First-principles data

iron (Im3̄m), collinear AFM, moments changing sign from one (110) plane to the next
functional: PBEsol
total magnetic moment per atom: 0.00 μB/atom
expt.: Fe (Im-3m): saturation moment per atom 2.22 μB (bulk)